[r2SCAN] YGe2NbO8 (space group I-4) (remark: doubtful): mean electron mass = 2.75 m_e
[PBEsol+D3(BJ)+SOC] rhombohedral InAl3P2Sb2 (space group R3m, rhombohedral): mean electron mass = 0.14 m_e
[r2SCAN+D3(BJ)-ATM] triclinic BaCl4 (space group P-1, triclinic) (remark: doubtful): mean electron mass = 1.72 m_e
[PBEsol] orthorhombic Ba5SrZrO8 (space group Immm, orthorhombic): mean electron mass = 0.64 m_e
[PBEsol] hexagonal CaAlAsO (space group P63mc, hexagonal): mean electron mass = 0.31 m_e
[r2SCAN] monoclinic Ba2HgO2Br2 (space group C2/m, monoclinic): mean electron mass = 0.54 m_e
[r2SCAN+D4] trigonal B3GaN4 (space group P3m1, trigonal): mean electron mass = 1.29 m_e
[r2SCAN] rhombohedral Sc2MgSe4 (space group R3m, rhombohedral): mean electron mass = 1.10 m_e
[r2SCAN] orthorhombic Cd2HgZnSe4 (space group Amm2, orthorhombic): mean electron mass = 0.06 m_e
[r2SCAN] monoclinic AgInZrSe3 (space group P21/m, monoclinic) (remark: doubtful): mean electron mass = 1.13 m_e
[PBEsol] monoclinic Ir2BiSbP2 (space group P21, monoclinic): mean electron mass = 0.36 m_e
[AM05] AuZrAsO5 (space group C2/c): mean electron mass = 0.74 m_e
[HSE06] Ca3SeC3 (space group Cmmm): mean electron mass = 0.43 m_e
[r2SCAN] CsCaInBr2Cl4 (space group C2): mean electron mass = 0.85 m_e
[HSE03+SOC] rhombohedral NaLu2NbO6 (space group R3, rhombohedral) (remark: doubtful): mean electron mass = 2.75 m_e
[PBEsol+D3] monoclinic Mg2Si2P3Bi (space group C2, monoclinic): mean electron mass = 0.28 m_e